Computed values

Within PBE0-D3(BJ)/SMD//B3LYP-D4, the joint attack of HF and H3O⁺ in water cleaving the Si-O bond in Si(C2H5)(CH3)2-OSiH3, a cluster representing a silylated oxide or low-k film (3 further explicit waters, etchant at 1 mol/L, its parts already together, direct path with no adduct) (remark: this method missed its lab check) is found to have a free energy of the pre-reaction complex with respect to the isolated reactants at 25 °C of 25.6 kJ mol⁻¹, a ΔG(25 °C) for separated reactants → TS (Si–O cleavage with Si–F formation and 3 H transfers) of 87.1 kJ mol⁻¹ and a ΔGPC relative to isolated reactants (T = 25 °C) of 10.0 kJ mol⁻¹.

Within DLPNO-CCSD(T)/CBS//B3LYP-D4 plus ωB97M-V/SMD solvation, the aqueous MoO2(OH)-OMoO2OH + HF reaction (Mo–O cleavage, MoO3 cluster model) (3 further explicit waters, etchant at 1 mol/L, a path on which the metal first binds the new group) (remark: this method missed its lab check; includes the metal's uptake of water; the metal may hold too few waters; forms with a further bridge, which can be much lower, were left out) is found to have a free energy of the pre-reaction complex with respect to the isolated reactants at 25 °C of 2.3 kJ mol⁻¹, a G(TS2) − G(separated reactants) for Mo–O bond breaking with H transfer at 25 °C of 18.8 kJ mol⁻¹ and a ΔGPC relative to isolated reactants (T = 25 °C) of 3.9 kJ mol⁻¹.